Simulation summary

| compound | space group | method | heat of formation [eV/atom] |
|---|---|---|---|
| orthorhombic Fe1 O8 Pb2 Pu1 | Cmmm, No. 65 | r2SCAN | -1.6 |
| BaSr3P2Br2 | Cm | r2SCAN+rVV10 | -1.8 |
| tetragonal Al8 Hf2 Pd1 | P4/mmm, No. 123 | r2SCAN | -0.5 |
| D022 VNi3 | I4/mmm, No. 139 | r2SCAN | -0.2 |